Computed values

With r2SCAN, we obtain for a neutral Se vacancy (site 3 of 4) in a sheet of Nb3ReSe8 (36-atom cell) a density of states within about 0.4 eV of the Fermi energy of 0.289 states/eV per atom, a cell spin magnetic moment of 0.033 μ_B and a max. atomic spin moment m<sub>s</sub> of 0.344 μ_B. With r2SCAN, we obtain for a substitutional silicon impurity at the aluminum site (Si<sub>Al</sub>) in Fe<sub>5</sub>Al<sub>3</sub> (space group Im-3m) (substitution level 1/12) (remark: doubtful: the cells may differ in a second way, such as a distortion that only some of them made, so their differences needn't come from the stated change) a density of states within about 0.4 eV of the Fermi energy of 0.693 states/eV per atom, a spin polarization around the Fermi energy of -46.10 %, a cell spin magnetic moment of 47.38 μ_B and a max. atomic spin moment m<sub>s</sub> of 2.751 μ_B.